First-principles data

Crystal; Space group; System; Method; Energy relative to the ferromagnetic start [meV per Ni atom]
wolframite-type WNiO4; -; treated as non-magnetic; PBE; 608.1
Ni; Fm-3m; no spin; PBE; 58.73
monoclinic ordered CsNiCl1.5I1.5; Cm, monoclinic; treated as non-magnetic; vdW-DF; 599.9